SCAN+rVV10 predicts that AsGaP5Sb5 (Pmm2, #25) (on the lattice of In5GaP5As) has a density of electronic states g(E) within roughly 0.4 eV on either side of the Fermi level of 0.463 states/eV per atom. PBEsol gives Cd6MgS3Se4 (R3m, #160) (remark: doubtful) a density of electronic states g(E) within roughly 0.4 eV on either side of the Fermi level of 0.192 states/eV per atom. r2SCAN gives As2GaIn (R-3m, #166) a density of electronic states g(E) within roughly 0.4 eV on either side of the Fermi level of 0.519 states/eV per atom and a relative energy E_rel (reference: P4/mmm ordering) of -29.57 meV atom⁻¹. rev-vdW-DF2 gives Al3Nb2Ni (P63/mmc, #194) a density of electronic states g(E) within roughly 0.4 eV on either side of the Fermi level of 0.499 states/eV per atom. r2SCAN gives Co21NiPt2 (Immm, #71) (at 1.5 GPa) a density of electronic states g(E) within roughly 0.4 eV on either side of the Fermi level of 0.865 states/eV per atom, a spin polarisation near the Fermi level of -70.12 % and a highest spin magnetic moment among all atomic sites of 1.998 Bohr magnetons. r2SCAN+SOC gives FeNb3Ru2Ti6 (Cmmm, #65) a density of electronic states g(E) within roughly 0.4 eV on either side of the Fermi level of 0.799 states/eV per atom. HSE06 predicts that Li5Ir6Al (Immm) has a density of electronic states g(E) within roughly 0.4 eV on either side of the Fermi level of 0.663 states/eV per atom. PBEsol gives Nb12O29 (C2/m, #12) a density of electronic states g(E) within roughly 0.4 eV on either side of the Fermi level of 0.176 states/eV per atom. TM predicts that S5Se3Ta4 (Cm, #8) (Cm order with 58% unlike pairs) has a density of electronic states g(E) within roughly 0.4 eV on either side of the Fermi level of 0.455 states/eV per atom. rev-vdW-DF2 gives AuCr2Ni (P4/mmm, #123) (-1.2% uniaxial strain along [110]) a density of electronic states g(E) within roughly 0.4 eV on either side of the Fermi level of 1.059 states/eV per atom and a highest spin magnetic moment among all atomic sites of 2.053 Bohr magnetons. N12 predicts that Cu12NiPt (P-1, #2) has a density of electronic states g(E) within roughly 0.4 eV on either side of the Fermi level of 0.388 states/eV per atom. HSE06 predicts that Cd3Pd18Ta2Zn (I4mm, #107) has a density of electronic states g(E) within roughly 0.4 eV on either side of the Fermi level of 0.413 states/eV per atom.